Crystal  Space group  Case  Method  Remark  Highest optical phonon frequency at Γ [1/cm]
rhombohedral In2Au2Al3Sb7 (indium gold aluminum antimonide)  R3m  -  PET-OMat-S (machine-learned potential)  without LO-TO splitting  311
orthorhombic C4H11NO2Te  Pmn21  under 3 GPa  PET-OMAD-S+D3(BJ) (machine-learned potential)  without LO-TO splitting  3145
monoclinic C2H7ClN4O5  P21/c  under 2 GPa  rVV10  without LO-TO splitting  3524
alpha-KrF2  I4/mmm  at 2 GPa  r2SCAN+D3(BJ)  without LO-TO splitting  499
triclinic ordered Mg0.75Zn0.25Sn0.5Si0.5O3  P1  -  SevenNet-l3i5+D3(BJ) (machine-learned potential)  without LO-TO splitting  941
rhombohedral intermetallic Nb6Pt7  R-3m  -  PET-OMat-S (machine-learned potential)  without LO-TO splitting  258
orthorhombic C6H9FO4  P212121  -  PET-MAD-S 1.6+D3(BJ) (machine-learned potential)  without LO-TO splitting  3434
tetragonal Tl2SCl4Br2  I4/mmm  -  LDA  without LO-TO splitting  357
C15 Ni2La  -  -  HSE06  without LO-TO splitting  221
rhombohedral Ba3Ce4O9 (barium cerium oxide)  R3  -  MACE-MPA-0 (machine-learned potential)  without LO-TO splitting  479
monoclinic C12H9NOS2  P21/c  -  HSE06+D3(BJ)  doubtful: the cell isn't fully relaxed; without LO-TO splitting  3287
rhombohedral Ti2FeN (titanium iron nitride)  R-3m  -  HSE06  without LO-TO splitting  567
trigonal TiMoN2 (titanium molybdenum nitride)  P-3m1  -  MACE-MPA-0 (machine-learned potential)  without LO-TO splitting  547
trigonal Fe6N (iron nitride)  P-31m  -  SevenNet-l3i5 (machine-learned potential)  without LO-TO splitting  522
monoclinic ordered HgS0.4Se0.4Te0.2  C2/m  -  PBEsol  without LO-TO splitting  217
orthorhombic HfZr2C2 (hafnium zirconium carbide)  Immm  -  SevenNet-0 (machine-learned potential)  without LO-TO splitting  639